- Zr(OSiH3)2(OH)-OSiH3 + OH⁻ reaction in water (Zr–O bond breaking, Zr silicate cluster model), with 3 extra water molecules treated explicitly, 1 mol L⁻¹ etchant, via hydrolysis: B3LYP-D4/C-PCM (remark: this method missed its lab check; the vibrations don't confirm a saddle; the metal has fewer neighbors than in many solids, so may react far more easily than its film; the metal may hold too few waters; ωB97M-V's barriers on metals are below measured ones; forms with a further bridge, which can be much lower, were left out) Gibbs energy rise at 25 °C (between the two points that set ωB97M-V's barrier) 50.8 kJ/mol
- cleavage of the W–O bond by aqueous F⁻ in the WO2(OH)-OWO2OH cluster model of WO3, with 4 extra explicit water molecules and 1 M etchant, route where the new group first attaches to the metal: B3LYP-D4/C-PCM (remark: this method missed its lab check; the metal has fewer neighbors than in many solids, so may react far more easily than its film; the metal may hold too few waters; ωB97M-V's barriers on metals are below measured ones; forms with a further bridge, which can be much lower, were left out) Gibbs energy rise at 25 °C (between the two points that set ωB97M-V's barrier) 24.3 kJ/mol
- Si–C bond oxidation by H2SO5 in aqueous solution for the Si(OH)F2-CH3 cluster model of low-k organosilicate glass, extra explicit H2O: 3, etchant: 1 M and preassociated, oxidation: multistep: B3LYP-D4/C-PCM (remark: this method missed its lab check; B3LYP-D4 and ωB97M-V disagree, so the saddle may be misplaced) Gibbs energy rise at 25 °C (between the two points that set ωB97M-V's barrier) 116.1 kJ/mol
- reaction of Si(OSiH3)2F–OSiH3 (model compound for SiO2) with H3PO4 and the H3O⁺ ion that cleaves the Si–O linkage in water, associative route in 1 M pre-associated etchant with 3 extra explicit solvent waters: B3LYP-D4/C-PCM (remark: this method missed its lab check) Gibbs energy rise at 25 °C (between the two points that set ωB97M-V's barrier) 60.7 kJ/mol
- the aqueous cleavage of the Ti-N bond of Ti(OH)3-NHTi(OH)3 (a cluster model of the oxidised surface of a nitride of Ti) by two HF, 3 further explicit waters, etchant at 1 mol/L, its parts already together, a path on which the metal first binds the new group: B3LYP-D4/C-PCM (remark: this method missed its lab check; the metal has fewer neighbors than in many solids, so may react far more easily than its film; the metal may hold too few waters; ωB97M-V's barriers on metals are below measured ones; forms with a further bridge, which can be much lower, were left out) Gibbs energy rise at 25 °C (between the two points that set ωB97M-V's barrier) 32.5 kJ/mol
- the aqueous cleavage of the Ge-Si bond of Ge(OH)F2-SiH3 (a cluster model of SiGe) by water, 3 further explicit waters, in pure water, associative path: B3LYP-D4/C-PCM (remark: this method missed its lab check; ωB97M-V's barriers for Ge and SiGe are far above those from measured etch rates) Gibbs energy rise at 25 °C (between the two points that set ωB97M-V's barrier) 201.7 kJ/mol
- aqueous Si-Si bond cleavage of SiF-Si by HF2⁻ plus NH4⁺, ten-atom silicon cage capped with H, corner site, as on the (111) face (cluster model), associative route in 1 M pre-associated etchant with 3 extra explicit solvent waters: B3LYP-D4/C-PCM (remark: this method missed its lab check) Gibbs energy rise at 25 °C (between the two points that set ωB97M-V's barrier) 100.7 kJ/mol
- H3O⁺-promoted acid hydrolysis of the Si-Br bond of the halogen-etched Si model cluster Si(SiH3)3-Br in water, with 2 extra explicit water molecules and 1 M etchant, via an associative route: B3LYP-D4/C-PCM (remark: this method missed its lab check; rough, as its top isn't a saddle; probably too high, as the hydronium must stay beside the bond) Gibbs energy rise at 25 °C (between the two points that set ωB97M-V's barrier) 94.2 kJ/mol